Simulation summary

gaseous Ti(NEt2), name: (diethylamido)titanium / G0W0@ωB97X-D3(BJ)//ωB97X-D3(BJ) (remark: not checked against measurements; a ground state's spin is unsure) / binding energy of occupied level 7, counted from the highest, with levels of like energy grouped: 12.2 eV / binding energy of occupied level 8, counted from the highest, with levels of like energy grouped: 13.0 eV / binding energy of occupied level 9, counted from the highest, with levels of like energy grouped: 13.9 eV / binding energy of occupied level 10, counted from the highest, with levels of like energy grouped: 14.3 eV / binding energy of occupied level 11, counted from the highest, with levels of like energy grouped: 15.1 eV / binding energy of occupied level 12, counted from the highest, with levels of like energy grouped: 15.7 eV
gaseous InMeF, name: fluoro(methyl)indium / G0W0@ωB97X-D3(BJ)//ωB97X-D3(BJ) (remark: not checked against measurements) / binding energy of occupied level 7, counted from the highest, with levels of like energy grouped: 14.6 eV / binding energy of occupied level 8, counted from the highest, with levels of like energy grouped: 14.6 eV / binding energy of occupied level 9, counted from the highest, with levels of like energy grouped: 14.7 eV / binding energy of occupied level 10, counted from the highest, with levels of like energy grouped: 22.3 eV / binding energy of occupied level 11, counted from the highest, with levels of like energy grouped: 24.8 eV / binding energy of occupied level 12, counted from the highest, with levels of like energy grouped: 25.0 eV
gaseous LuF3, name: lutetium trifluoride / G0W0@ωB97X-D3(BJ)//ωB97X-D3(BJ) (remark: not checked against measurements) / binding energy of occupied level 7, counted from the highest, with levels of like energy grouped: 33.9 eV / binding energy of occupied level 8, counted from the highest, with levels of like energy grouped: 35.4 eV / binding energy of occupied level 9, counted from the highest, with levels of like energy grouped: 38.2 eV
gaseous Rh(allyl)(CO), name: (allyl)(carbonyl)rhodium / G0W0@ωB97X-D3(BJ)//ωB97X-D3(BJ) (remark: not checked against measurements) / binding energy of occupied level 7, counted from the highest, with levels of like energy grouped: 13.4 eV / binding energy of occupied level 8, counted from the highest, with levels of like energy grouped: 13.8 eV / binding energy of occupied level 9, counted from the highest, with levels of like energy grouped: 15.0 eV / binding energy of occupied level 10, counted from the highest, with levels of like energy grouped: 15.2 eV / binding energy of occupied level 11, counted from the highest, with levels of like energy grouped: 16.6 eV / binding energy of occupied level 12, counted from the highest, with levels of like energy grouped: 18.4 eV